Computed values

1. RhB [P63/mmc]: PET-OMat-S (machine-learned potential) (remark: without LO-TO splitting) highest Γ-point phonon frequency 502 cm-1
2. Fe2Co3Ge [P-3m1]: WC density of states within about 0.2 eV of the Fermi energy 0.924 states/eV per atom, spin polarization near the Fermi level -61.02 %, largest local spin magnetic moment μ_spin 2.787 μB
3. CaInCrF6 [P312]: DFT-r2SCAN average electron effective mass 1.98 m₀
4. Pt2Pd2Zn [Immm]: DFT-PBEsol elastic-constant Debye temperature T_D 276.8 K